Computed values

Y3PTe2 (P-3m1), (10-10) slab, film thickness 14.3 Å; r2SCAN+SOC; theoretical band gap: 0.0 eV
TaNb6Mo2 (C2/m); HSEsol; theoretical band gap: 0.0 eV
Y3CuGa2Al3 (P-62m), (10-10) slab, film thickness 6.0 Å; HSEsol; theoretical band gap: 0.0 eV
HfSSe (Cm), nanosheet, 2-layer-thick film; HSE06+D3; theoretical band gap: 1.5 eV
Al3In3PAs5 (P1); B3LYP; theoretical band gap: 2.0 eV
AgMnSe2 (P-3m1), (11-20) slab, film thickness 5.6 Å; DFT-HSE06; theoretical band gap: 0.0 eV
KRhSe2 (P-3m1), (10-10) surface, 9.9 Å film; GW (G0W0 from PBEsol); theoretical band gap: 1.1 eV
Y4AlGa3O12 (P-1); DFT-PBEsol; theoretical band gap: 4.4 eV
NpRu2Si2 (I4/mmm), (1 0 0) slab, film thickness 8.2 Å; DFT (LDA); theoretical band gap: 0.0 eV
LaPrMo4Si4C2 (I4/mmm); LAK (remark: 4f levels left out); theoretical band gap: 0.0 eV
Ni6InGaN (F-43m); LAK; theoretical band gap: 0.0 eV
NaH (Fm-3m), (0 0 1) slab, film thickness 9.6 Å; DFT (LDA); theoretical band gap: 3.1 eV